Task: estimate the LAK on r²SCAN geometries result for 4H-SiC (P63mc) with Al on 2.78% of the C sites (1.3×10²¹ cm⁻³) (periodic array of neutral dopants, site beside 4 Si (quasi-cubic), at the undoped r2SCAN lattice, site symmetry 3m, no spin-orbit coupling) (remark: not checked against measurements; another form is close in energy, and other methods may prefer it).
Answer: calculated mean energy of the second-lowest majority-spin impurity band in the gap (above the valence band edge) 1.27 eV, calculated bottom of the second-lowest majority-spin impurity band in the gap (above the valence band edge) 1.02 eV, calculated top of the second-lowest majority-spin impurity band in the gap (above the valence band edge) 1.56 eV, filling of the second-lowest majority-spin impurity band in the gap 100 %, share on Al of the second-lowest majority-spin impurity band in the gap 21 % and neighbor-atom character around Al of the second-lowest in-gap impurity band in the majority-spin channel 30 %

Task: estimate the HSE06 on r²SCAN geometries result for Ga-doped 4H-SiC (P6₃mc, 1.3×10²¹ cm⁻³, 2.78% of C sites substituted) (uncharged dopants in a regular array, each on a hexagonal site next to 4 silicon atoms, r2SCAN lattice as before doping, 3m symmetry at the dopant, SOC ignored) (remark: not checked against measurements; another form is close in energy, and other methods may prefer it; the valence band edge is ill-defined).
Answer: calculated mean energy of the second-lowest majority-spin impurity band in the gap (above the valence band edge) 0.80 eV, calculated bottom of the second-lowest majority-spin impurity band in the gap (above the valence band edge) 0.64 eV, calculated top of the second-lowest majority-spin impurity band in the gap (above the valence band edge) 1.29 eV, filling of the second-lowest majority-spin impurity band in the gap 100 %, share on Ga of the second-lowest majority-spin impurity band in the gap 30 % and neighbor-atom character around Ga of the second-lowest in-gap impurity band in the majority-spin channel 24 %

Task: estimate the LAK on r²SCAN geometries result for monoclinic β-Ga2O3 (C2/m) with 4.17% of the Ga atoms replaced by Mo (1.6×10²¹ cm⁻³) (ordered array of neutral impurities, 6 nearest-neighbor O, pure host's r2SCAN lattice, spin-orbit coupling neglected) (remark: not checked against measurements).
Answer: calculated mean energy of the second-lowest majority-spin impurity band in the gap (above the valence band edge) 2.62 eV, calculated bottom of the second-lowest majority-spin impurity band in the gap (above the valence band edge) 2.54 eV, calculated top of the second-lowest majority-spin impurity band in the gap (above the valence band edge) 2.67 eV, filling of the second-lowest majority-spin impurity band in the gap 100 %, share on Mo of the second-lowest majority-spin impurity band in the gap 79 % and neighbor-atom character around Mo of the second-lowest in-gap impurity band in the majority-spin channel 15 %

Q: What does LAK on r²SCAN geometries give for SiC (polytype 3C, space group F-43m, dopant Al, C-site dopant occupancy 6.25%, concentration 3.0×10²¹ cm⁻³) (neutral dopants arranged periodically, fixed undoped r2SCAN cell, without spin-orbit interaction) (remark: not checked against measurements; its carriers are neither clearly free nor bound; the valence band edge is ill-defined)?
A: The calculated mean energy of the second-lowest majority-spin impurity band in the gap (above the valence band edge) is 1.09 eV, the calculated bottom of the second-lowest majority-spin impurity band in the gap (above the valence band edge) is 0.74 eV, the calculated top of the second-lowest majority-spin impurity band in the gap (above the valence band edge) is 1.43 eV, the filling of the second-lowest majority-spin impurity band in the gap is 99 %, the share on Al of the second-lowest majority-spin impurity band in the gap is 20 % and the neighbor-atom character around Al of the second-lowest in-gap impurity band in the majority-spin channel is 30 %.

Task: estimate the TASK on r²SCAN geometries result for monoclinic β-Ga2O3 (C2/m) with 8.33% of the Ga atoms replaced by W (3.2×10²¹ cm⁻³) (ordered array of neutral impurities, 6 nearest-neighbor O, pure host's r2SCAN lattice, local symmetry C_s, spin-orbit coupling neglected) (remark: not checked against measurements).
Answer: calculated mean energy of the second-lowest majority-spin impurity band in the gap (above the valence band edge) 3.80 eV, calculated bottom of the second-lowest majority-spin impurity band in the gap (above the valence band edge) 3.69 eV, calculated top of the second-lowest majority-spin impurity band in the gap (above the valence band edge) 3.87 eV, filling of the second-lowest majority-spin impurity band in the gap 100 %, share on W of the second-lowest majority-spin impurity band in the gap 79 % and neighbor-atom character around W of the second-lowest in-gap impurity band in the majority-spin channel 14 %

Task: estimate the HSE06 on r²SCAN geometries result for Si-substituted GaN (P63mc, N-site dopant fraction 2.78%, dopant concentration 1.2×10²¹ cm⁻³) (neutral dopants arranged periodically, fixed undoped r2SCAN cell, without spin-orbit interaction) (remark: not checked against measurements; the valence band edge is ill-defined).
Answer: calculated mean energy of the second-lowest majority-spin impurity band in the gap (above the valence band edge) 0.87 eV, calculated bottom of the second-lowest majority-spin impurity band in the gap (above the valence band edge) 0.73 eV, calculated top of the second-lowest majority-spin impurity band in the gap (above the valence band edge) 1.06 eV, filling of the second-lowest majority-spin impurity band in the gap 100 %, share on Si of the second-lowest majority-spin impurity band in the gap 23 % and neighbor-atom character around Si of the second-lowest in-gap impurity band in the majority-spin channel 26 %

Task: estimate the DFT-r2SCAN result for F-43m 3C-SiC with 1.56% Ga occupancy of the C site (7.6×10²⁰ cm⁻³) (neutral dopants arranged periodically, fixed undoped r2SCAN cell, without spin-orbit interaction) (remark: not checked against measurements).
Answer: calculated mean energy of the second-lowest majority-spin impurity band in the gap (above the valence band edge) 0.99 eV, calculated bottom of the second-lowest majority-spin impurity band in the gap (above the valence band edge) 0.83 eV, calculated top of the second-lowest majority-spin impurity band in the gap (above the valence band edge) 1.14 eV, filling of the second-lowest majority-spin impurity band in the gap 100 %, share on Ga of the second-lowest majority-spin impurity band in the gap 29 % and neighbor-atom character around Ga of the second-lowest in-gap impurity band in the majority-spin channel 23 %

Q: What does LAK on r²SCAN geometries give for β-Ga2O3 (C2/m) with Mo on 2.5% of the Ga sites (9.5×10²⁰ cm⁻³) (periodic array of neutral dopants, site beside 6 O, at the undoped r2SCAN lattice, no spin-orbit coupling) (remark: not checked against measurements)?
A: The calculated mean energy of the second-lowest majority-spin impurity band in the gap (above the valence band edge) is 2.57 eV, the calculated bottom of the second-lowest majority-spin impurity band in the gap (above the valence band edge) is 2.53 eV, the calculated top of the second-lowest majority-spin impurity band in the gap (above the valence band edge) is 2.61 eV, the filling of the second-lowest majority-spin impurity band in the gap is 100 %, the share on Mo of the second-lowest majority-spin impurity band in the gap is 79 % and the neighbor-atom character around Mo of the second-lowest in-gap impurity band in the majority-spin channel is 14 %.